At the DFT-PBE level, BaSrCoNiO₅ (space group Pmmm, no. 47) ((100) biaxial strain, ε = -1.5%) shows a calculated VBM–CBM gap of 0.00 eV.

At the DFT-PBE level, Tl (space group P63/mmc) (+1% biaxial strain in the (0001) plane) (remark: doubtful: the k-mesh, or the interpolation on it, may be too coarse) shows a lowest q = 0 optical phonon frequency ν_opt (minus sign if imaginary) of 31.11 cm⁻¹.